First-principles data

We ran r²SCAN on Ba7YW8O32 (021) [C2, No. 5] and found that its surface energy γ is 0.54 J/m^2.
When monoclinic Gd2MoO6 (241) is calculated with r²SCAN, the surface energy γ is 0.97 J/m^2.
We ran r²SCAN on FeAl5 (100) [I4/mcm, No. 140] and found that its surface energy γ is 1.46 J/m^2.
When PdNb31N32 (210) [Pm-3m, No. 221] is calculated with r²SCAN (remark: perhaps lowered by a distortion), the surface energy γ is 1.45 J/m^2.
We ran r²SCAN on TiMo7 (101) [P4/mmm, No. 123] and found that its surface energy γ is 3.21 J/m^2.
We ran r2SCAN+rVV10 on MgIn2GeN4 (010) [Pc, No. 7] and found that its surface energy γ is 1.68 J/m^2.
When tetragonal Mg2TiO4 (001) is calculated with r²SCAN, the surface energy γ is 1.21 J/m^2.
When the (0001) surface of Li3Mg5PbBi3 [R3m] is calculated with r²SCAN, the surface energy γ is 0.42 J/m^2.
When 4H-SiC (11-20) is calculated with r²SCAN, the surface energy γ is 3.04 J/m^2. As measured, SiC (phase not stated) has a mean surface energy of 2.8 J/m² (ceramic).
When In11Sb3O24 (-112) [P1, No. 1] is calculated with r²SCAN, the surface energy γ is 1.15 J/m^2.
We ran r²SCAN on ordered Hf0.5Ti0.5O2 (012) [P21212, No. 18] and found that its surface energy γ is 1.23 J/m^2.
We ran r²SCAN on Au2TiAl (311) [Fm-3m, No. 225] and found that its surface energy γ is 1.36 J/m^2.
When the (100) surface of YCoC2 [Amm2] (no spin) is calculated with r²SCAN, the surface energy γ is 1.98 J/m^2.
We ran r²SCAN on Ni19Ge12 (110) [C2, No. 5] (nonmagnetic calculation) and found that its surface energy γ is 1.48 J/m^2.
We ran r²SCAN on CoSn-type PtTl (10-12) and found that its surface energy γ is 0.73 J/m^2.
When Nb6OsPt (100) [Pm-3, No. 200] is calculated with r²SCAN, the surface energy γ is 2.71 J/m^2.